DFT results

* PdBr2 (R-3m), sheet, 1 layer: r2SCAN density of states within about 0.2 eV of the Fermi level 2.175 states/eV per atom
* tetragonal CdAlGaSe4 (I-4): LDA electron effective mass 0.15 electron masses
* monoclinic ordered Mg0.6Zn0.4O (C2/m): SevenNet-0 (machine-learned potential) shear modulus (Hill average) 77.82 GPa, Young's modulus (Hill average) 200.1 GPa
* monoclinic ZrScAg3Hg3 (Pm): LDA (remark: doubtful: it includes the strain energy of another functional's geometry) formation energy -0.25 eV per atom
* (001)-oriented tetragonal ordered In0.5Ga0.5Bi surface (P-4m2), 14.2 Å film: PBE+D4 (remark: doubtful: the k-mesh, or the interpolation on it, may be too coarse) work function 4.31 eV
* (11-20)-oriented trigonal PdInSn surface (P3m1), 3.4 Å film: PBE surface energy 0.61 J/m²
* TaS2 (R-3m), sheet, 4 layers: WC (remark: doubtful: the differences between the cells may be largely numerical noise or rounding) density of states within about 0.2 eV of the Fermi level 0.481 states/eV per atom
* monoclinic SnPtSe4 (P2/c), 2D sheet, 2 layers: HSE06 electron affinity 4.65 eV
* tetragonal Hf4CN2 (I-4m2): PET-OMAD-S (machine-learned potential) volume 13.3 Å³ per atom
* stishovite (silica), (100) surface plane, 18.9 Å film: BKS (force field) surface energy 3.05 J/m²; vs observed: SiO2 (phase not stated): mean surface energy = 0.287 J/m²
* Ge3SSeTe (Cm), (010) surface, 6.0 Å film: PBE electron affinity 4.35 eV
* trigonal TaVN2 (P3), neutral tantalum-on-vanadium antisite defect (Ta_V) (site 1 of 3), 36-atom cell: r2SCAN (remark: doubtful) density of states within about 0.4 eV of the Fermi level 0.253 states/eV per atom
* GeSiO4 (P21/c), Cr substituting for Ge, 1 in 8: PBE net spin moment of the cell 2 μB, largest spin moment on one atom 1.648 μB
* Al3NP2 (C222), neutral N-on-P antisite (site 1 of 3), 24-atom cell: PBEsol mean outward shift of the defect site's first shell of neighbours -0.301 Å, largest shift of a host atom 0.319 Å
* moncheite (platinum ditelluride), iodine on the tellurium site (ITe), 1 in 18: PBE+D3(BJ) substitution energy 0.34 eV
* (11-20)-oriented rhombohedral PbCdTe2 surface (R-3m), 6.6 Å film: PBEsol mean distance to the nearest neighbour 2.905 Å, distance between the film's outermost nuclei 4.567 Å, shortest distance between two atoms 2.787 Å
* tetragonal W2PtCuAl8 (P4/mmm), neutral missing tungsten atom (VW) (next to 8 Al and 2 Pt), 24-atom cell: WC+SOC density of states within about 0.4 eV of the Fermi level 0.362 states/eV per atom
* (100)-oriented tetragonal Tl2ZnGeSe4 surface (I-42m), 4.0 Å film: HSE06@PBE computed band gap 1.45 eV
* (0001)-oriented trigonal MoAlSi surface (P3_212), 6.6 Å film: PBEsol surface energy 2.32 J/m²
* orthorhombic KMg3ZnAsO3 (Amm2): PBE computed widest gap near the Fermi level 0.848 eV, computed gap between filled and empty levels 0.848 eV
* (110)-oriented monoclinic ordered W0.5Mo0.5Si2 surface (C2/m), 8.9 Å film: PBEsol surface energy 2.48 J/m²
* orthorhombic RhIrO4 (Cmmm), neutral missing iridium atom (VIr), 24-atom cell, from the pure elements: PBE (remark: doubtful: it includes the strain energy of another functional's geometry) formation energy 4.01 eV
* cubic indium (In) (Im-3m), zinc on a lattice site (ZnIn), 1 in 32: PBE lattice constant a 3.796 Å, mean distance from the doped site to its 8 nearest neighbours 3.107 Å, change in volume per atom -1.258 %
* rhombohedral Hf2PdAl3 (R-3m): PBE lattice constant a 5.320 Å, lattice constant c 12.61 Å